{"formula": "gadolinium-doped Hf0.75Zr0.25O2 in the polar Pca2_1 phase, Gd on 6.25% of cation sites with compensating V_O on 1.56% of O sites", "case": "mechanically free, single SQS configuration Hf23Zr7Gd2O63, uniform polarization flip, spacer layers turn polar and polar layers turn into spacers", "xc": "r2SCAN+rVV10", "average anion displacement during polarization switching, measured against the cations [Å]": 0.543, "path-averaged effective charge of an anion [e]": -1.95}
{"formula": "Be-doped wurtzite ZnO with Be on 8.33% of cation sites", "case": "(0001) layer under equibiaxial strain of -1%, one Zn44Be4O48 special quasi-random cell, domain-wall-free polarity inversion through the h-BN-like layered structure", "xc": "r2SCAN+rVV10", "average anion displacement during polarization switching, measured against the cations [Å]": 1.299, "path-averaged effective charge of an anion [e]": -1.97}